First-principles data

- Sn2Au9Ba3 (space group Immm, No. 71): DFT (r2SCAN) DOS at the Fermi level (SOC included) 0.33 per eV per atom
- InPt2SrGe (space group P4/nmm, No. 129): DFT (r2SCAN) reflectance at 450 nm 49 %, reflectance at 550 nm 55 %, reflectance at 633 nm 64 %, reflectance at 650 nm 64 %